First-principles data

- Pd₈Te (I4/mmm, no. 139): r²SCAN, harmonic top of the phonon spectrum by r2SCAN 209 cm⁻¹, lowest phonon among the waves that double the cell (negative if imaginary) by r2SCAN 28 cm⁻¹, ratio of the lowest phonon gap's upper edge to its lower (1 if there is no gap) by r2SCAN 1, root-mean-square displacement of Te along one axis at 0 K by r2SCAN 0.0412 Å, mean frequency of Te's vibrations by r2SCAN 87 cm⁻¹, mean force constant of Te by r2SCAN 63 N/m
- Nb₄Ba₅O₁₅ (P3̄m1, no. 164): r²SCANh electronic permittivity 4.43, lowest optical vibration at Γ 67 cm⁻¹, highest vibration at Γ, with the longitudinal shift 872 cm⁻¹
- ScTi2Sn (Cmcm): DFT (r2SCAN) width of the hyperbolic range of photon energy 0.00 eV, chroma C* 2, lightness L* 80, redness a* 0.00, yellowness b* 2, least plasma energy over polarisations 0.98 eV
- Al₃AgAs₂Se₂ (P4̄m2, no. 115): DFT (r2SCAN) net magnetic moment 0.00 μB per atom